Within RPBE//r²SCAN+rVV10, the etch step (*Si)2SiCl2 + Cl(g) → (*Si)SiCl3 + *Si• (Cl• breaking the Si-Si back bond; once the site has reacted with 1 Cl2) on Cl-terminated Si(111) with one Cl per top-layer Si atom (1.15 nm² cell) (remark: r2SCAN+rVV10 missed its lab check on barriers; an adsorbed atom starts beneath the surface; includes the strain of a crowded layer; its electronic state is in doubt; other bonds change too; semilocal DFT tends to lower or remove radicals' barriers) is found to have a reverse barrier of 2.58 eV.
An Au atom occupying a C lattice site (AuC) in 3C-silicon carbide in F-43m, cubic (charge +1) was studied in r²SCAN + T-matrix (remark: not checked against measurements; the defect's scattering is probably a little low; a charged defect's resonance can depend on the cell's size; rough, as its electronic state depends on the k-points), where its lowest resonant phonon-scattering frequency (sharp or broad, from the scattering phase shifts) equals 2.8 THz.
Within PBEsol on rescaled r²SCAN geometries, the bound Br–vacancy pair, with the vacancy on the Pt site, in PtAl2 (platinum dialuminide) in Fm-3m, cubic (Br next to 8 Al) (remark: not checked against measurements; the lowest interstitial has a host atom off its site, which may take a high barrier to reach; in the undisturbed crystal it would dissolve less, bind to vacancies much more strongly and perhaps move faster) is found to have a binding energy of interstitial Br to the vacancy (positive if they attract, without zero-point energy) of 2.11 eV and a binding energy of interstitial Br to the vacancy (positive if they attract, with zero-point energy from r2SCAN) of 2.11 eV.
Within r²SCAN+rVV10, the band of the O-H stretch of weakly hydrogen-bonded OH bonded to Hf and Si (one mode per cell) at the reacting site after the step O-Hf(OMe)3* + H2S → O-Hf(OMe)2(SH)* + MeOH (earlier: Hf(OMe)4 monomer binds at O-H and loses OMe as MeOH) on α-cristobalite SiO2(101) with 4.9 single silanols per nm² (1.6 nm² cell) (remark: such values missed their lab check in r2SCAN+rVV10; the product may have lower forms) is found to have a harmonic wavenumber of 3621 cm-1 and a harmonic wavenumber with D in place of H of 2637 cm-1.
Within DD-PBE0 on HSE06 geometries, W on C's site in C in Fd-3m (charge +1, spin 1/2, about D2d symmetry, nucleus: C with 4 C at 1.53 to 1.55 Å, 4.38 Å from the atom with the most spin, mean of 8 alike) is found to have an isotropic ¹³C hyperfine coupling a of 1.29 MHz, an axial ¹³C hyperfine coupling b (A∥ = a + 2b) of 0.23 MHz and a net spin on the atom (in its Voronoi cell) of 0.000 electrons.
Within DD-PBE0 on HSE06 geometries, Ba on Hf's site next to interstitial H in monoclinic HfO2 in P21/c (charge 0, spin 1/2, about C1 symmetry) (remark: this charge is never the stable one) is found to have a net spin on all the Ba atoms of 0.02 electrons, a net spin on all the H atoms of 0.00 electrons, a net spin on all the Hf atoms of -0.03 electrons and a net spin on all the O atoms of 1.00 electrons.
Within LAK on r²SCAN geometries, an O atom (bonded to 1 Ga and 2 Zn; 3.36 Å from the defect) at an O vacancy holding one H (charge +1; as H on metal; the missing O was bonded to 2 Ga and 1 Zn; nearest metals Ga at 1.8 Å, Zn at 2.1 Å, Ga at 2.8 Å, Zn at 2.9 Å and Ga at 3.2 Å) in gallium zinc oxide (amorphous, 1 Ga per 1 Zn) (remark: such values missed their lab check; a learned potential made the glass) is found to have a quadrupole coupling C_Q of ¹⁷O of 5.05 MHz.
An O atom (bonded to 1 In and 3 Ga; 3.17 Å from the defect) at an O vacancy holding one H (charge +1; as H on metal; the missing O was bonded to 2 Ga; nearest metals Ga at 1.8 Å, Ga at 2.0 Å, Ga at 2.7 Å, In at 3.3 Å and In at 3.6 Å) in amorphous In-Ga oxide (In:Ga = 1:2) was studied in r²SCAN (remark: such values missed their lab check; a learned potential made the glass; the sign means little, as η is near 1), where its quadrupole coupling C_Q of ¹⁷O equals -3.61 MHz and its field-gradient asymmetry η equals 0.92.
A C atom (bonded to 3 H and Ga; one of 3 alike) of intact adsorbed GaMe3 on unpassivated germanium (100) in the p(2×2) tilted-dimer structure (coverage 0.78 per nm²) was studied in PBEsol ΔSCF on r²SCAN+rVV10 geometries (remark: its lab check passed, but had no case like this; at best metastable, as a reacted form is lower), where its core-level C 1s binding energy (from the vacuum level of the adsorbate-free surface, calibrated to one measured line) equals 287.48 eV.
Within r²SCAN, an α-In2Se3-type monolayer of Al2SeTe2 (Te-Al-Se-Al-Te from the bottom) (uniform polarization reversal at fixed lattice) (remark: not checked against measurements) is found to have a switching barrier of 86.97 meV per 5-atom cell.
Within r²SCAN on HSE06 geometries, a N atom occupying an O lattice site next to a Ge atom occupying a Ga lattice site (NO–GeGa) in monoclinic gallia (charge +1, spin 1/2, on the Ga site with 4 O at a mean 1.84 Å and the O site with 3 Ga at a mean 1.87 Å, about C1 symmetry, nucleus: N with 1 Ge at 1.83 Å and 2 Ga at 1.91 to 2.01 Å, part of the defect and with the most spin) (remark: in a test radical the isotropic part was over 25% off the all-electron value) is found to have an isotropic ¹⁴N hyperfine coupling a of 60.9 MHz and an axial ¹⁴N hyperfine coupling b (A∥ = a + 2b) of 40.6 MHz.
Within RPBE//rev-vdW-DF2, the reaction Al(CH3CH(CH2)CH3)2(dmap)* → Al(CH3CH(CH2)CH3)(dmap)* + CH3CH(CH2)CH3* on Al-terminated Ni2Al3(10-11) (dmap: 1-dimethylamino-2-propoxide) is found to have an activation barrier from the adsorbed reactant of 0.51 eV and an energy of the transition state relative to the gas-phase reactant of 0.41 eV.
Within DLPNO-CCSD(T)/CBS//B3LYP-D4 plus ωB97M-V/SMD solvation, the aqueous-phase oxidation of SiH2(GeH3)-GeH3 (a cluster representing SiGe) at the Si-Ge bond by the HO2⁻ ion (no further explicit waters, etchant at 1 mol/L, multistep oxidation) (remark: this method missed its lab check; no saddle was found, so a constrained structure stands in for it; with so few waters the separated reactants lie too high, so the etchant seems too reactive) is found to have a Gibbs energy of the first transition state relative to the separated reactants (Si-O forms, 25 °C) of 31.4 kJ/mol.
A F atom occupying an O lattice site next to a F atom occupying an O lattice site (FO–FO) in theta-aluminium oxide in C2/m, monoclinic (charge +1, spin 1/2, on the O site with 3 Al at a mean 1.83 Å and the O site with 3 Al at a mean 1.79 Å, about C1 symmetry, nucleus: Al with 2 O at 1.76 to 1.77 Å and 2 F at 1.85 to 1.90 Å, with the most spin) was studied in PBEsol on HSE06 geometries (remark: this charge is never the stable one; the isotropic part lacks core polarization), where its isotropic ²⁷Al hyperfine coupling a equals 762 MHz and its axial ²⁷Al hyperfine coupling b (A∥ = a + 2b) equals 26.8 MHz.
Within HSE06, the O vacancy next to a F atom occupying an O lattice site (VO–FO) in hexagonal lanthanum(III) oxide (in its lowest form at each charge) (remark: the spin is unsure; not checked against measurements) is found to have a relaxation volume (charge -3, Fermi level at the valence band top) of 14.9 Å³ and a relaxation volume (charge -3, Fermi level at the conduction band bottom) of 12.4 Å³.
NO on S's site in free-standing monolayer 1T-SnS2 was studied in r²SCAN+rVV10 + SOC (remark: such values missed their lab check), where its transition level above valence band (0/-1) equals 1.42 eV, its transition level below conduction band (0/-1) equals 0.54 eV and its transition level relative to the vacuum level (0/-1) equals -5.69 eV.